According to a dielectric-dependent hybrid + SOC, PbZr<sub>x</sub>Hf<sub>1−x</sub>O<sub>3</sub> (x = 0.25)/SrSnO<sub>3</sub> on PbZr<sub>0.25</sub>Hf<sub>0.75</sub>O<sub>3</sub>(001) has a valence band offset (PbZr<sub>0.25</sub>Hf<sub>0.75</sub>O<sub>3</sub> relative to SrSnO<sub>3</sub>) of 1.387 eV, a theoretical band gap of PbZr<sub>0.25</sub>Hf<sub>0.75</sub>O<sub>3</sub> of 3.499 eV and a theoretical band gap of SrSnO<sub>3</sub> of 3.988 eV.
According to a dielectric-dependent hybrid + SOC, Ba0.5Sr0.5TiO3/Ba0.5Ca0.5HfO3 on K0.5Ag0.5NbO3(001) has a valence band offset (Ba<sub>0.5</sub>Sr<sub>0.5</sub>TiO<sub>3</sub> relative to Ba<sub>0.5</sub>Ca<sub>0.5</sub>HfO<sub>3</sub>) of 0.594 eV, a theoretical band gap of Ba<sub>0.5</sub>Sr<sub>0.5</sub>TiO<sub>3</sub> of 3.271 eV and a theoretical band gap of Ba<sub>0.5</sub>Ca<sub>0.5</sub>HfO<sub>3</sub> of 5.861 eV.
At the HSE06 + SOC level, GaN/Al0.375Ga0.625N on In0.125Al0.875N(0001) (remark: this method failed a lab check: barrier for holes) shows a valence band offset (GaN relative to Al<sub>0.375</sub>Ga<sub>0.625</sub>N) of 0.311 eV.
At the HSE06 + SOC level, Al<sub>x</sub>Ga<sub>1−x</sub>Sb (x = 0.75)/MgSe<sub>1−x</sub>Te<sub>x</sub> (x = 0.5) on Al<sub>0.1875</sub>Ga<sub>0.8125</sub>Sb(110) shows a valence band offset (Al<sub>0.75</sub>Ga<sub>0.25</sub>Sb relative to MgSe<sub>0.5</sub>Te<sub>0.5</sub>) of 1.658 eV, a theoretical band gap of Al<sub>0.75</sub>Ga<sub>0.25</sub>Sb of 1.363 eV and a theoretical band gap of MgSe<sub>0.5</sub>Te<sub>0.5</sub> of 2.925 eV.
According to a dielectric-dependent hybrid + SOC, β-Al<sub>0.5</sub>In<sub>0.25</sub>Ga<sub>1.25</sub>O<sub>3</sub>/β-AlIn<sub>x</sub>Ga<sub>1−x</sub>O<sub>3</sub> (x = 0.25) on β-Al<sub>0.5</sub>In<sub>0.25</sub>Ga<sub>1.25</sub>O<sub>3</sub>(001) (remark: this method failed a lab check: barrier for holes) has a valence band offset (β-Al<sub>0.5</sub>In<sub>0.25</sub>Ga<sub>1.25</sub>O<sub>3</sub> relative to β-AlIn<sub>0.25</sub>Ga<sub>0.75</sub>O<sub>3</sub>) of 0.205 eV.
At the a dielectric-dependent hybrid + SOC level, β-Al0.25Ga1.75O3/β-Ga2O3 on β-AlGaO3(001) (remark: this method failed a lab check: barrier for holes) shows a valence band offset (β-Al<sub>0.25</sub>Ga<sub>1.75</sub>O<sub>3</sub> relative to β-Ga<sub>2</sub>O<sub>3</sub>) of 0.002 eV.
At the a dielectric-dependent hybrid + SOC level, PbSnO<sub>3</sub>/BaTiO<sub>3</sub> on BaTiO<sub>3</sub>(001) shows a valence band offset (PbSnO<sub>3</sub> relative to BaTiO<sub>3</sub>) of 0.212 eV, a theoretical band gap of PbSnO<sub>3</sub> of 3.181 eV and a theoretical band gap of BaTiO<sub>3</sub> of 3.187 eV.
According to a dielectric-dependent hybrid + SOC, PbHf<sub>x</sub>Ti<sub>1−x</sub>O<sub>3</sub> (x = 0.75)/SrSnO<sub>3</sub> on KTaO<sub>3</sub>(001) has a valence band offset (PbHf<sub>0.75</sub>Ti<sub>0.25</sub>O<sub>3</sub> relative to SrSnO<sub>3</sub>) of 1.604 eV, a theoretical band gap of PbHf<sub>0.75</sub>Ti<sub>0.25</sub>O<sub>3</sub> of 2.984 eV and a theoretical band gap of SrSnO<sub>3</sub> of 4.530 eV.